{"formula": "Ca2SiS4", "sg": "#62", "case": "S-on-Si antisite defect (S(Si))", "xc": "r2SCAN with HSE06 band edges", "ZPL for capture of a valence-band hole (initial charge state -1) [eV]": 2.24, "relaxation energy for hole capture in charge state -1 [eV]": 1.14, "average vibrational quantum for hole capture by a center of charge -1 [meV]": 18, "lower bound to the Huang-Rhys S factor for hole capture at a centre in charge state -1": 63.0, "ΔE_b (classical, nonradiative hole capture, q = -1) [eV]": 0.27, "emission maximum assuming radiative hole capture by a center of charge -1 [eV]": 1.10}
{"formula": "PbHgP14", "sg": "#62", "case": "Ge at the P position (Ge(P)), site 4c at 0.09 0.25 0.39", "xc": "r2SCAN with HSE06 band edges", "remark": "further charges may be stable", "(0/-) acceptor level above the valence band [eV]": 0.73, "(0/-) acceptor level below the conduction band [eV]": 1.31}
{"formula": "2H-MoS2", "sg": "#194", "case": "vacant S site neighboring N at the S position (Vac(S)–N(S))", "xc": "DFT-HSE06", "association energy (E_F at the VBM, energy cost of separating the pair) [eV]": 1.25, "association energy (E_F at midgap, energy cost of separating the pair) [eV]": 0.63, "association energy (E_F at the CBM, energy cost of separating the pair) [eV]": -0.05, "association energy (neutral pair from neutral constituents, energy cost of separating the pair) [eV]": 1.04}
{"formula": "(Sc0.75In0.25)2Ge2O7", "sg": "#12", "case": "chemically disordered alloy", "xc": "DFT-HSE06", "computed bandgap energy [eV]": 5.31}